[HISS] monoclinic HfO2 (P21/c), vacancy of O, on the O site with 4 Hf neighbours at a mean 2.20 Å, net spin 1 μB at charge +1 and 0 μB at charge 0, in a metastable form at charge +1 (remark: such values missed their lab check): full width at half maximum of the emission band at 0 K for electron capture at charge +1 = 0.49 eV
[HISS] 4H-SiC (P63mc), S on Si's site, on the quasi-cubic site of Si, net spin 1 μB at charge +1 and 0 μB at charge 0 (remark: the same atoms are lower as another defect; such values missed their lab check): full width at half maximum of the emission band at 0 K for electron capture at charge +1 = 0.43 eV, emission bandwidth at 0 K for hole capture by a center of charge 0 = 0.45 eV
[HISS] silicon-I, Au_Si–Te_Si complex, total magnetization (μB): 2 for q = +1, 1 for q = 0 (remark: the spin is unsure; such values missed their lab check): full width at half maximum of the emission band at 0 K for electron capture at charge +1 = 0.11 eV, emission bandwidth at 0 K for hole capture by a center of charge 0 = 0.12 eV
[HSE06] sapphire (aluminum oxide), Sb_Al, μ_tot(q = -3) = 1 μB, μ_tot(q = -4) = 0 μB, q = -4 in a metastable atomic configuration (remark: one charge is never the lowest (negative U); an unsure charge correction; such values missed their lab check): emission bandwidth at 0 K for hole capture by a center of charge -4 = 0.68 eV
[HISS] IGZO (P2/m, no. 10), Ga_i, ordered cations, spin moment of 1 μB in the +2 charge state and 0 μB in the +1 charge state, with the +2 state in a metastable geometry (remark: one charge is never the lowest (negative U); the same atoms are lower as another defect; such values missed their lab check): emission bandwidth at 0 K for hole capture by a center of charge +1 = 0.57 eV
[DD-r2SCAN] beta-Ga2O3 (C2/m), C on O's site, on the O site with 3 Ga neighbours at a mean 1.91 Å, net spin 0 μB at charge +2 and 1 μB at charge +1, in a metastable form at charge +1 (remark: one charge is never the lowest (negative U); the host also self-traps holes; such values missed their lab check): emission bandwidth at 0 K for hole capture by a center of charge +1 = 0.59 eV
[HISS] hexagonal gallium(III) nitride, N_i, total magnetization (μB): 1 for q = +2, 2 for q = +1 (remark: such values missed their lab check): full width at half maximum of the emission band at 0 K for electron capture at charge +2 = 0.56 eV
[HISS] bixbyite In2O3 (Ia-3), interstitial O, net spin 1 μB at charge -1 and 0 μB at charge -2 (remark: one charge is never the lowest (negative U); the host also self-traps holes; such values missed their lab check): emission bandwidth at 0 K for hole capture by a center of charge -2 = 0.45 eV
[DD-r2SCAN] β-silicon nitride (P63/m, no. 176), P_Si–H_i complex, total magnetization (μB): 1 for q = -1, 0 for q = -2 (remark: it has rearranged away from the named sites; one charge is never the lowest (negative U); such values missed their lab check): full width at half maximum of the emission band at 0 K for electron capture at charge -1 = 0.59 eV, emission bandwidth at 0 K for hole capture by a center of charge -2 = 0.66 eV
[DD-r2SCAN] monoclinic zirconium dioxide (P21/c, no. 14), Si_Zr, total magnetization (μB): 1 for q = -1, 0 for q = -2 (remark: a lower electronic state was found; the host also self-traps holes; such values missed their lab check): emission bandwidth at 0 K for hole capture by a center of charge -2 = 0.65 eV
[r2SCAN] alpha-quartz silicon dioxide, Cu_i, μ_tot(q = 0) = 1 μB, μ_tot(q = -1) = 0 μB, q = 0 in a metastable atomic configuration (remark: one charge is never the lowest (negative U); such values missed their lab check): full width at half maximum of the emission band at 0 K for electron capture at charge 0 = 0.56 eV, emission bandwidth at 0 K for hole capture by a center of charge -1 = 0.53 eV
[DD-r2SCAN] Si2N2O (Cmc21), vacancy of N, net spin 0 μB at charge +1 and 1 μB at charge 0 (remark: the same atoms are lower as another defect; such values missed their lab check): full width at half maximum of the emission band at 0 K for electron capture at charge +1 = 0.58 eV, emission bandwidth at 0 K for hole capture by a center of charge 0 = 0.60 eV
[HISS] w-aluminum nitride, Hg_Al, total magnetization (μB): 1 for q = 0, 0 for q = -1 (remark: such values missed their lab check): full width at half maximum of the emission band at 0 K for electron capture at charge 0 = 0.45 eV, emission bandwidth at 0 K for hole capture by a center of charge -1 = 0.43 eV
[DD-r2SCAN] A-type lanthana, Zr_La, μ_tot(q = +1) = 0 μB, μ_tot(q = 0) = 1 μB, q = +1 in a metastable atomic configuration (remark: the host also self-traps holes; such values missed their lab check): emission bandwidth at 0 K for hole capture by a center of charge 0 = 0.51 eV
[r2SCAN] germanium-I, interstitial vanadium atom, total magnetization (μB): 3 for q = +2, 4 for q = +1 (remark: such values missed their lab check): full width at half maximum of the emission band at 0 K for electron capture at charge +2 = 0.03 eV, emission bandwidth at 0 K for hole capture by a center of charge +1 = 0.03 eV
[r2SCAN] HfZrO4 (Pc), vacancy of O, on the O site with 2 Hf + 2 Zr neighbours at a mean 2.19 Å, net spin 1 μB at charge +1 and 0 μB at charge 0, in a metastable form at charge +1 (remark: the host also self-traps holes; such values missed their lab check): emission bandwidth at 0 K for hole capture by a center of charge 0 = 0.47 eV